Relaxed structures from a DFT study of In on Ge's site at the 30° Shockley partial in Ge (Fd-3m)

They can include metastable forms and reference structures, such as a clean host or a free molecule. Learned potentials proposed many of the starting structures, and made any amorphous part.

The defect in the dipole's cell (Ge575In, charge -1), relaxed in r2SCAN:
576
Lattice="21.4749 -19.7064 0.976 20.3655 19.7064 -0.8394 0 0 16.0607" pbc="T T T"
Ge 12.515 9.422 -0.337
Ge 28.761 10.281 -0.296
Ge 17.226 6.144 -0.163
Ge 26.502 6.955 -0.18
Ge 26.473 9.408 -0.199
Ge 14.856 10.232 -0.216
Ge 14.882 12.701 -0.193
Ge 21.926 2.859 -0.06
Ge 17.277 3.686 -0.094
Ge 24.222 3.684 -0.088
Ge 24.19 6.138 -0.136
Ge 19.548 6.957 -0.134
Ge 19.528 9.415 -0.149
Ge 21.848 10.232 -0.145
Ge 21.854 12.691 -0.115
Ge 17.222 13.515 -0.125
Ge 24.169 13.513 -0.143
Ge 24.205 15.97 -0.076
Ge 17.282 15.976 -0.046
Ge 19.622 16.807 -0.022
Ge 19.743 -0.419 0.086
Ge 15.198 0.405 0.072
Ge 22.04 0.403 0.063
Ge 12.934 -0.429 0.152
Ge 12.969 -2.899 0.285
Ge 26.891 -2.861 0.271
Ge 29.329 -6.948 0.426
Ge 10.746 -6.299 0.458
Ge 31.664 -6.089 0.527
Ge 10.74 -3.893 0.457
Ge 31.671 -3.593 0.468
Ge 8.403 -7.002 0.574
Ge 6.141 -2.892 0.701
Ge 34.05 -2.847 0.873
Ge 6.202 -0.406 0.878
Ge 3.947 0.43 0.977
Ge 41.294 -0.426 1.11
Ge 39.01 0.415 1.171
Ge 4.234 2.888 1.203
Ge 34.261 -0.407 1.349
Ge 6.603 3.689 1.282
Ge 6.649 6.156 1.368
Ge 34.592 3.751 1.459
Ge 34.579 6.196 1.542
Ge 32.317 2.975 1.636
Ge 8.997 6.941 1.58
Ge 11.347 10.27 1.641
Ge 13.713 6.136 1.747
Ge 29.956 7.052 1.666
Ge 29.929 9.478 1.671
Ge 9.599 -0.652 1.793
Ge 11.435 2.811 1.753
Ge 13.754 3.671 1.832
Ge 27.679 6.142 1.814
Ge 16.042 6.957 1.829
Ge 16.031 9.421 1.807
Ge 25.317 10.225 1.82
Ge 25.314 12.676 1.844
Ge 18.456 2.862 1.938
Ge 25.393 2.868 1.912
Ge 20.767 3.679 1.943
Ge 27.685 3.679 1.877
Ge 20.715 6.136 1.884
Ge 23.029 6.952 1.874
Ge 23.005 9.407 1.859
Ge 18.361 10.235 1.856
Ge 18.376 12.697 1.887
Ge 20.703 13.516 1.903
Ge 30.096 -0.384 2.032
Ge 25.547 0.409 2.022
Ge 20.754 15.975 1.978
Ge 23.076 16.806 1.957
Ge 16.286 -0.419 2.133
Ge 23.249 -0.419 2.06
Ge 11.748 0.384 2.133
Ge 18.585 0.408 2.092
Ge 18.765 -16.817 2.193
Ge 21.087 -15.988 2.172
Ge 21.137 -13.529 2.246
Ge 21.066 -3.692 2.208
Ge 16.421 -2.875 2.224
Ge 23.377 -2.875 2.214
Ge 16.519 -12.691 2.304
Ge 23.463 -12.71 2.263
Ge 16.526 -10.239 2.331
Ge 23.48 -10.248 2.295
Ge 18.836 -9.422 2.29
Ge 25.809 -9.434 2.343
Ge 18.812 -6.966 2.278
Ge 25.797 -6.97 2.323
Ge 14.172 -6.163 2.345
Ge 21.124 -6.149 2.267
Ge 14.129 -3.709 2.29
Ge 28.086 -3.681 2.323
Ge 32.256 0.646 2.345
Ge 28.127 -6.147 2.405
Ge 9.582 -3.009 2.432
Ge 30.407 -2.814 2.4
Ge 30.493 -10.279 2.51
Ge 11.894 -9.459 2.456
Ge 11.882 -7.021 2.477
Ge 32.843 -6.951 2.571
Ge 7.254 -6.213 2.611
Ge 7.276 -3.775 2.654
Ge 35.195 -6.173 2.781
Ge 7.579 0.377 2.801
Ge 35.243 -3.709 2.865
Ge 37.609 -2.898 2.946
Ge 2.831 -0.426 2.977
Ge 0.547 0.416 3.038
Ge 37.894 -0.439 3.172
Ge 35.636 0.391 3.27
Ge 7.802 2.825 3.271
Ge 35.687 2.879 3.446
Ge 10.177 6.081 3.624
Ge 33.435 7.049 3.564
Ge 10.173 3.585 3.686
In 31.085 3.916 3.68
Ge 31.093 6.429 3.692
Ge 12.512 6.939 3.726
Ge 12.516 9.423 3.679
Ge 28.791 10.239 3.733
Ge 26.511 6.963 3.823
Ge 26.482 9.415 3.816
Ge 14.854 10.238 3.803
Ge 14.875 12.709 3.831
Ge 28.778 2.831 3.889
Ge 14.949 2.854 3.884
Ge 17.271 3.678 3.924
Ge 24.251 3.68 3.934
Ge 17.219 6.138 3.854
Ge 24.203 6.136 3.878
Ge 19.543 6.954 3.883
Ge 19.527 9.413 3.865
Ge 21.848 10.232 3.87
Ge 21.861 12.692 3.898
Ge 17.215 13.516 3.898
Ge 24.18 13.513 3.87
Ge 24.226 15.973 3.934
Ge 28.862 0.389 4.004
Ge 21.948 2.863 3.962
Ge 17.268 15.978 3.98
Ge 19.606 16.807 4
Ge 26.616 -0.452 4.082
Ge 19.796 -0.411 4.089
Ge 15.073 0.401 4.122
Ge 22.093 0.408 4.066
Ge 22.223 -16.818 4.17
Ge 17.626 -15.988 4.226
Ge 24.561 -15.987 4.194
Ge 17.598 -3.688 4.232
Ge 24.546 -3.716 4.246
Ge 19.899 -2.866 4.205
Ge 12.766 -0.456 4.231
Ge 17.665 -13.529 4.291
Ge 24.619 -13.526 4.274
Ge 19.98 -12.708 4.264
Ge 26.959 -12.714 4.341
Ge 19.988 -10.25 4.295
Ge 15.382 -9.399 4.347
Ge 22.307 -9.435 4.299
Ge 15.355 -6.956 4.34
Ge 22.285 -6.979 4.285
Ge 24.604 -6.169 4.314
Ge 17.658 -6.139 4.287
Ge 12.971 -2.903 4.308
Ge 26.855 -2.89 4.289
Ge 13.093 -10.239 4.43
Ge 26.985 -10.245 4.366
Ge 29.334 -6.949 4.44
Ge 29.325 -9.432 4.488
Ge 10.699 -6.173 4.483
Ge 31.673 -6.094 4.538
Ge 10.683 -3.71 4.49
Ge 31.687 -3.601 4.475
Ge 8.405 -7.02 4.6
Ge 6.185 -2.922 4.707
Ge 6.4 -0.456 4.823
Ge 34.083 -2.871 4.872
Ge 4.099 0.409 4.94
Ge 32.323 0.634 4.941
Ge 34.45 -0.444 5.249
Ge 41.228 -0.427 5.172
Ge 38.943 0.413 5.245
Ge 4.257 2.878 5.205
Ge 6.617 3.68 5.276
Ge 6.658 6.15 5.372
Ge 34.596 3.758 5.498
Ge 34.582 6.201 5.54
Ge 9.003 6.94 5.59
Ge 32.331 2.951 5.682
Ge 29.952 7.058 5.744
Ge 11.346 10.272 5.657
Ge 11.404 2.793 5.783
Ge 13.702 6.124 5.767
Ge 27.671 6.148 5.823
Ge 16.035 6.949 5.845
Ge 16.029 9.414 5.821
Ge 29.93 9.482 5.76
Ge 25.316 10.222 5.834
Ge 30.26 -0.368 5.916
Ge 13.737 3.652 5.852
Ge 27.667 3.686 5.875
Ge 20.717 6.136 5.896
Ge 23.031 6.951 5.883
Ge 23.004 9.406 5.873
Ge 18.361 10.229 5.87
Ge 18.381 12.691 5.898
Ge 25.309 12.672 5.866
Ge 20.708 13.514 5.914
Ge 18.461 2.862 5.951
Ge 25.384 2.867 5.973
Ge 20.771 3.68 5.957
Ge 20.763 15.974 5.985
Ge 23.088 16.808 5.962
Ge 16.324 -0.421 6.099
Ge 23.221 -0.422 6.112
Ge 18.614 0.408 6.074
Ge 25.509 0.408 6.084
Ge 18.757 -16.818 6.215
Ge 21.081 -15.987 6.193
Ge 21.062 -3.694 6.228
Ge 16.426 -2.876 6.231
Ge 23.372 -2.877 6.233
Ge 21.132 -13.527 6.265
Ge 16.522 -12.69 6.313
Ge 23.459 -12.704 6.282
Ge 16.525 -10.238 6.344
Ge 23.48 -10.243 6.311
Ge 18.835 -9.422 6.309
Ge 18.809 -6.967 6.299
Ge 25.804 -6.964 6.338
Ge 21.121 -6.15 6.287
Ge 14.135 -3.713 6.313
Ge 28.099 -3.668 6.33
Ge 11.574 0.357 6.256
Ge 11.895 -9.462 6.44
Ge 25.811 -9.428 6.362
Ge 11.886 -7.026 6.443
Ge 14.178 -6.165 6.353
Ge 28.136 -6.137 6.416
Ge 30.432 -2.801 6.397
Ge 30.494 -10.28 6.525
Ge 32.837 -6.948 6.592
Ge 7.247 -6.219 6.633
Ge 9.549 -2.998 6.582
Ge 7.253 -3.783 6.703
Ge 35.185 -6.163 6.81
Ge 35.226 -3.693 6.904
Ge 2.901 -0.424 6.934
Ge 7.392 0.415 6.925
Ge 37.587 -2.887 6.973
Ge 0.616 0.416 7.007
Ge 37.742 -0.417 7.239
Ge 9.529 -0.646 7.257
Ge 35.441 0.449 7.347
Ge 7.767 2.848 7.303
Ge 35.689 2.916 7.476
Ge 10.168 6.086 7.643
Ge 33.43 7.005 7.574
Ge 10.154 3.592 7.707
Ge 31.172 3.679 7.711
Ge 31.137 6.151 7.686
Ge 12.506 6.939 7.742
Ge 12.515 9.423 7.693
Ge 26.5 6.956 7.834
Ge 26.472 9.409 7.834
Ge 14.856 10.233 7.816
Ge 28.761 10.28 7.762
Ge 14.882 12.702 7.84
Ge 29.073 0.444 7.946
Ge 14.963 2.853 7.896
Ge 28.87 2.892 7.868
Ge 17.277 3.685 7.937
Ge 17.226 6.143 7.868
Ge 24.19 6.137 7.896
Ge 19.548 6.956 7.897
Ge 19.528 9.415 7.882
Ge 21.848 10.232 7.885
Ge 21.854 12.691 7.916
Ge 17.222 13.516 7.906
Ge 24.17 13.512 7.888
Ge 21.925 2.858 7.987
Ge 24.222 3.682 7.964
Ge 17.282 15.977 7.984
Ge 24.206 15.97 7.954
Ge 19.623 16.807 8.008
Ge 19.743 -0.419 8.119
Ge 26.765 -0.411 8.061
Ge 15.198 0.405 8.103
Ge 22.04 0.402 8.096
Ge 22.24 -16.817 8.177
Ge 24.577 -15.989 8.198
Ge 19.886 -2.874 8.223
Ge 12.934 -0.429 8.183
Ge 17.64 -15.985 8.256
Ge 17.663 -13.525 8.307
Ge 24.627 -13.527 8.282
Ge 19.98 -12.704 8.282
Ge 19.995 -10.245 8.311
Ge 22.314 -9.425 8.316
Ge 22.298 -6.966 8.3
Ge 17.637 -6.151 8.305
Ge 24.62 -6.149 8.328
Ge 17.584 -3.695 8.25
Ge 24.567 -3.689 8.259
Ge 12.969 -2.899 8.317
Ge 26.889 -2.863 8.298
Ge 26.967 -12.722 8.35
Ge 13.047 -10.252 8.444
Ge 26.988 -10.25 8.379
Ge 15.358 -9.432 8.363
Ge 15.332 -6.981 8.358
Ge 29.325 -9.432 8.503
Ge 29.329 -6.948 8.456
Ge 10.746 -6.3 8.49
Ge 10.74 -3.894 8.49
Ge 31.665 -3.592 8.493
Ge 8.403 -7.003 8.624
Ge 31.664 -6.088 8.557
Ge 6.142 -2.892 8.732
Ge 34.039 -2.83 8.906
Ge 6.204 -0.407 8.908
Ge 3.948 0.43 9.006
Ge 41.297 -0.426 9.141
Ge 39.014 0.417 9.201
Ge 4.238 2.888 9.232
Ge 6.606 3.69 9.311
Ge 34.263 -0.379 9.373
Ge 6.65 6.157 9.398
Ge 34.566 3.763 9.519
Ge 34.582 6.203 9.564
Ge 8.999 6.942 9.61
Ge 29.961 7.009 9.693
Ge 29.94 9.45 9.723
Ge 11.349 10.271 9.671
Ge 9.599 -0.651 9.824
Ge 11.433 2.811 9.783
Ge 32.255 3.004 9.767
Ge 13.713 6.136 9.777
Ge 27.669 6.152 9.834
Ge 16.031 9.42 9.837
Ge 13.752 3.671 9.861
Ge 27.714 3.696 9.889
Ge 20.714 6.135 9.915
Ge 16.042 6.957 9.859
Ge 23.028 6.953 9.904
Ge 23.002 9.408 9.891
Ge 18.36 10.235 9.885
Ge 25.314 10.225 9.85
Ge 18.376 12.697 9.916
Ge 25.313 12.676 9.876
Ge 20.703 13.517 9.933
Ge 30.091 -0.389 10.048
Ge 25.553 0.41 10.05
Ge 18.45 2.86 9.973
Ge 25.418 2.867 9.959
Ge 20.76 3.679 9.98
Ge 20.755 15.976 10.007
Ge 23.077 16.807 9.987
Ge 23.253 -0.417 10.092
Ge 18.583 0.406 10.123
Ge 18.786 -16.816 10.229
Ge 21.103 -15.986 10.206
Ge 21.068 -3.691 10.24
Ge 23.38 -2.872 10.245
Ge 16.284 -0.422 10.165
Ge 11.748 0.384 10.163
Ge 21.141 -13.527 10.276
Ge 16.525 -12.691 10.333
Ge 23.467 -12.707 10.293
Ge 23.482 -10.245 10.326
Ge 18.835 -9.421 10.321
Ge 18.812 -6.967 10.309
Ge 21.125 -6.147 10.298
Ge 14.127 -3.713 10.322
Ge 16.419 -2.878 10.256
Ge 16.523 -10.24 10.36
Ge 25.811 -9.431 10.374
Ge 25.8 -6.967 10.354
Ge 14.17 -6.168 10.376
Ge 28.128 -6.143 10.436
Ge 28.086 -3.677 10.351
Ge 30.407 -2.816 10.429
Ge 32.242 0.644 10.39
Ge 30.494 -10.278 10.541
Ge 11.894 -9.463 10.484
Ge 11.879 -7.024 10.509
Ge 9.58 -3.007 10.464
Ge 32.844 -6.948 10.601
Ge 7.25 -6.204 10.648
Ge 7.273 -3.769 10.689
Ge 35.193 -6.163 10.811
Ge 7.579 0.379 10.831
Ge 35.238 -3.695 10.895
Ge 37.609 -2.895 10.975
Ge 2.834 -0.426 11.008
Ge 0.551 0.417 11.068
Ge 37.895 -0.436 11.201
Ge 35.639 0.402 11.299
Ge 7.803 2.826 11.301
Ge 35.703 2.889 11.474
Ge 33.43 7.007 11.595
Ge 10.173 3.586 11.716
Ge 31.101 3.892 11.721
Ge 10.177 6.082 11.654
Ge 31.088 6.298 11.721
Ge 12.516 9.424 11.709
Ge 12.512 6.939 11.756
Ge 26.479 9.415 11.846
Ge 14.854 10.239 11.831
Ge 28.789 10.236 11.763
Ge 14.943 2.853 11.914
Ge 28.871 2.896 11.901
Ge 17.218 6.137 11.884
Ge 24.202 6.138 11.908
Ge 19.541 6.955 11.913
Ge 26.51 6.963 11.854
Ge 19.525 9.414 11.895
Ge 21.845 10.234 11.9
Ge 14.875 12.71 11.858
Ge 21.859 12.693 11.928
Ge 17.215 13.517 11.927
Ge 24.178 13.514 11.9
Ge 28.91 0.423 12.033
Ge 21.949 2.862 11.992
Ge 17.262 3.677 11.954
Ge 24.255 3.681 11.966
Ge 17.269 15.979 12.009
Ge 24.225 15.974 11.965
Ge 19.607 16.807 12.03
Ge 19.794 -0.415 12.12
Ge 26.643 -0.41 12.113
Ge 22.092 0.407 12.097
Ge 22.237 -16.817 12.201
Ge 24.571 -15.985 12.225
Ge 19.896 -2.871 12.236
Ge 15.071 0.401 12.152
Ge 17.643 -15.981 12.253
Ge 17.673 -13.524 12.321
Ge 24.623 -13.524 12.304
Ge 19.988 -12.703 12.294
Ge 19.994 -10.244 12.325
Ge 22.313 -9.426 12.329
Ge 22.293 -6.967 12.316
Ge 17.649 -6.151 12.317
Ge 24.615 -6.152 12.345
Ge 17.593 -3.697 12.263
Ge 24.562 -3.694 12.277
Ge 12.969 -2.904 12.338
Ge 26.877 -2.859 12.318
Ge 12.764 -0.457 12.262
Ge 26.962 -12.712 12.371
Ge 26.988 -10.242 12.396
Ge 15.365 -9.425 12.378
Ge 15.343 -6.975 12.371
Ge 13.066 -10.268 12.46
Ge 29.327 -9.429 12.519
Ge 29.336 -6.946 12.47
Ge 10.698 -6.174 12.514
Ge 10.681 -3.711 12.521
Ge 31.687 -3.597 12.505
Ge 8.404 -7.021 12.631
Ge 31.675 -6.091 12.568
Ge 6.181 -2.913 12.737
Ge 34.079 -2.853 12.905
Ge 6.399 -0.45 12.854
Ge 4.098 0.412 12.971
Ge 32.314 0.638 12.952
Ge 41.23 -0.427 13.2
Ge 4.259 2.88 13.238
Ge 34.453 -0.419 13.285
Ge 38.945 0.414 13.274
Ge 6.62 3.681 13.308
Ge 6.659 6.151 13.403
Ge 34.59 3.771 13.504
Ge 32.289 2.993 13.61
Ge 34.59 6.209 13.579
Ge 9.004 6.94 13.62
Ge 11.347 10.272 13.687
Ge 11.402 2.793 13.814
Ge 13.701 6.124 13.797
Ge 29.958 7.015 13.778
Ge 16.028 9.414 13.85
Ge 29.94 9.454 13.769
Ge 13.734 3.652 13.883
Ge 27.71 3.7 13.914
Ge 20.716 6.137 13.925
Ge 27.664 6.155 13.862
Ge 16.034 6.949 13.875
Ge 23.03 6.953 13.914
Ge 23.001 9.407 13.902
Ge 18.359 10.23 13.9
Ge 25.313 10.221 13.866
Ge 18.38 12.692 13.928
Ge 25.307 12.672 13.896
Ge 20.707 13.515 13.945
Ge 30.269 -0.361 13.963
Ge 18.455 2.862 13.977
Ge 25.414 2.869 13.986
Ge 20.763 3.68 13.981
Ge 20.762 15.975 14.015
Ge 23.087 16.809 13.993
Ge 16.322 -0.423 14.129
Ge 23.226 -0.417 14.141
Ge 18.611 0.408 14.103
Ge 25.516 0.413 14.118
Ge 18.773 -16.818 14.238
Ge 21.093 -15.985 14.219
Ge 21.137 -13.525 14.295
Ge 16.531 -12.687 14.344
Ge 23.462 -12.701 14.311
Ge 23.483 -10.239 14.341
Ge 18.836 -9.42 14.338
Ge 18.81 -6.966 14.329
Ge 21.123 -6.148 14.317
Ge 14.133 -3.716 14.342
Ge 21.065 -3.691 14.258
Ge 16.424 -2.879 14.261
Ge 23.376 -2.872 14.263
Ge 11.573 0.358 14.286
Ge 16.525 -10.237 14.376
Ge 25.814 -9.424 14.391
Ge 25.808 -6.958 14.368
Ge 14.176 -6.17 14.384
Ge 28.14 -6.13 14.446
Ge 28.105 -3.658 14.363
Ge 30.44 -2.798 14.431
Ge 11.895 -9.467 14.474
Ge 11.884 -7.029 14.472
Ge 30.495 -10.28 14.555
Ge 32.838 -6.948 14.622
Ge 9.547 -2.996 14.611
Ge 7.242 -6.21 14.656
Ge 7.25 -3.777 14.729
Ge 35.186 -6.164 14.835
Ge 35.229 -3.696 14.928
Ge 37.589 -2.888 15.002
Ge 2.9 -0.423 14.964
Ge 0.615 0.417 15.038
Ge 7.392 0.417 14.957
Ge 9.528 -0.645 15.287
Ge 37.743 -0.418 15.267
Ge 7.766 2.849 15.336
Ge 35.442 0.445 15.392
Ge 35.691 2.912 15.485
Ge 33.431 7.005 15.612
Ge 10.154 3.592 15.739
Ge 31.177 3.678 15.698
Ge 10.168 6.086 15.674
Ge 31.139 6.15 15.737
Ge 12.506 6.939 15.773
Ge 14.963 2.853 15.926
Ge 28.877 2.895 15.922
Ge 29.077 0.447 15.992
Ge 26.768 -0.408 16.097
Ge 22.238 -16.817 16.209
Ge 24.575 -15.988 16.23
Ge 17.639 -15.986 16.261
Ge 17.663 -13.525 16.34
Ge 24.627 -13.527 16.312
Ge 19.98 -12.704 16.311
Ge 19.995 -10.245 16.341
Ge 22.315 -9.425 16.345
Ge 22.299 -6.966 16.33
Ge 17.637 -6.151 16.334
Ge 17.584 -3.695 16.279
Ge 24.569 -3.688 16.29
Ge 19.886 -2.873 16.252
Ge 26.967 -12.722 16.381
Ge 26.988 -10.25 16.409
Ge 15.358 -9.432 16.396
Ge 15.332 -6.98 16.389
Ge 24.621 -6.148 16.359
Ge 13.048 -10.252 16.479
Ge 29.325 -9.432 16.532
